When orthorhombic Y3Zn in Cmcm is calculated with DFT-r2SCAN, the ρλ along the worst axis is 71.4 ×10⁻¹⁶ Ω m².
When tetragonal La2MgAg3In4 in P-4m2 is calculated with DFT-r2SCAN, the imaginary dielectric function ε_2 (interband only) at 3 eV is 11 and the imaginary dielectric function ε_2 (interband only) at 5 eV is 5.2.
We ran DFT-r2SCAN on tetragonal NbV2Mn3 in P4/mmm and found that its real dielectric function ε_1(633 nm) is 1.7 and its absorptive part ε_2 of the complex permittivity for 633 nm light is 31.
When monoclinic KSn3Cl7 in C2/m is calculated with r²SCAN+rVV10, the electron eff. mass (14° off the (100) normal) is 0.36 m₀, the m_e*[010] is 0.53 m₀ and the electron effective mass m_e* at 14° from c is 1.7 m₀.
We ran DFT-r2SCAN on tetragonal Ti3Au4In in P4/mmm and found that its principal EFG component V_zz at the In site is 12.4 ×10²¹ V/m², its asymmetry parameter η of the In EFG tensor is 0.00, its In quadrupolar coupling constant C_Q (absolute value) is 231 MHz and its highest pure quadrupole resonance frequency of indium is 38.4 MHz.
When triclinic Mn2IrS6 in P-1 is calculated with r²SCAN+rVV10, the Mn–S nearest-neighbor distance is 2.30 Å and the Ir–S nearest-neighbor distance is 2.33 Å.
We ran r²SCAN+rVV10 on triclinic C12H11ClN4O in P-1 and found that its single-crystal elastic constant C24 is -2.8 GPa, its single-crystal elastic constant C25 is -0.1 GPa, its single-crystal elastic constant C26 is 1.9 GPa, its single-crystal elastic constant C34 is 1.6 GPa, its single-crystal elastic constant C35 is -6.3 GPa and its single-crystal elastic constant C36 is 2.2 GPa.
When Ba2CaO2Cl2 in I4/mmm is calculated with DFT-r2SCAN, the occupation n_5p per Ba atom is 6.0, the Ba 5p-band center vs. VBM (occupied states) is -11.79 eV, the occupation n_2p per O atom is 5.4, the O 2p-band center vs. VBM (occupied states) is -1.05 eV, the occupation n_3p per Cl atom is 5.8 and the Cl 3p-band center vs. VBM (occupied states) is -3.31 eV.
When Mg2Mn3O8 in R3m is calculated with r²SCAN+U, the Mn–O nearest-neighbor distance is 1.86 Å and the Mg–O nearest-neighbor distance is 1.94 Å.
When cubic Rb2KIrH6 in Fm-3m is calculated with r²SCAN shifted to the HSE06 gap + SOC, the n(0) is 1.80, the electronic contribution to the dielectric constant is 3.24, the refractive index at 589 nm is 1.84, the constringence is 30, the lowest photon energy with direct absorption coefficient α_dir ≥ 1 μm⁻¹ is 5.12 eV and the calculated absorption onset relative to the band gap is 1.10 eV.
When tetragonal Fr4PtO4 in I4/m is calculated with DFT-HSE06, the magnitude of the largest Pt magnetic moment within atomic spheres is 0.69 μ_B and the magnitude of the largest O magnetic moment within atomic spheres is 0.27 μ_B.
We ran DFT-r2SCAN on tetragonal La2ScRh4Sn3 in P-4m2 and found that its plasma frequency is 3.12 eV, its root mean square (RMS) electron velocity on the Fermi surface is 3.46 ×10⁵ m/s, its ρλ is 19.3 ×10⁻¹⁶ Ω m², its ω_p,min is 2.39 eV, its maximum plasma frequency is 3.43 eV and its resistivity × MFP along the best axis is 16.0 ×10⁻¹⁶ Ω m².
When orthorhombic CaPdPt2O6 in Cmmm is calculated with r²SCAN shifted to the HSE06 gap, the n(0) is 2.72, the electronic contribution to the dielectric constant is 7.41, the refractive index at 589 nm is 3.03, the Δn (long-wavelength limit) is 0.108, the Δn at 589 nm is 0.266 and the lowest photon energy with direct absorption coefficient α_dir ≥ 1 μm⁻¹ is 2.24 eV.
When monoclinic SrPbCdO2Br2 in Cm is calculated with DFT-r2SCAN, the average Sr Bader charge is 1.61 e, the average Pb Bader charge is 1.29 e, the average Cd Bader charge is 1.15 e, the average O Bader charge is -1.28 e and the average Br Bader charge is -0.74 e.
When RbCr3S5 in C2/m is calculated with DFT-r2SCAN, the bulk modulus K is 59 GPa.
We ran DFT-r2SCAN on orthorhombic V12Zn3Ge in Pmmm and found that its ρλ along the worst axis is 26.2 ×10⁻¹⁶ Ω m².